First-principles data

## VW$_4$CN$_4$ (P3m1, No. 156), neutral $\mathrm{W_{V}}$, 40-atom cell
PBEsol+DMFT results
maximum PM-phase persistent d-shell moment: 0.128 Bohr magnetons
maximum equal-time d-shell moment: 1.722 Bohr magnetons

## Pd$_{12}$Zn$_3$Bi (P4/mmm, No. 123), $\mathrm{Al_{Zn}}$ (site 2 of 2), 1 in 6
GGA-PBEsol results
D(E) averaged from about 0.4 eV below to about 0.4 eV above E$_F$: 0.760 states/eV per atom

## ordered PbSnS$_{0.5}$Se$_{1.5}$ (P4mm, No. 99), (1 1 0) surface, 11.9 Å film
sX-LDA results
calculated lowest direct band-gap energy E$_{dir}$: 0.847 eV

## CrCo$_3$ (P6$_3$/mmc, No. 194), neutral $\mathrm{Co_{Cr}}$, 24-atom cell
GGA-PBEsol results
remark: doubtful
mean outward relaxation of the nearest neighbours around the defect: 0.005 Å
maximum host-atom displacement: 0.007 Å

## monoclinic NaSbS$_2$, (0 0 1) surface, 11.3 Å film
r²SCAN results
ionization potential (IP): 4.9 eV

## LaSbO$_4$ (I4$_1$/a, No. 88), (0 0 1) surface, 8.7 Å film
HSE results
calculated lowest direct band-gap energy E$_{dir}$: 4.657 eV

## Cd$_2$ZnS$_2$Se (P1, No. 1), $\mathrm{In_{Cd}}$ (site 4 of 4), 1 in 8
r²SCAN results
calculated largest gap near E$_F$: 1.074 eV
calculated highest occupied to lowest unoccupied eigenvalue gap: 0.000 eV

## In$_5$Sn$_2$Bi$_4$ (P2/m, No. 10), neutral $\mathrm{V_{Sn}}$, 33-atom cell, from the pure elements
r²SCAN results
remark: doubtful: it includes the strain energy of another functional's geometry
E$_f$: -0.4 eV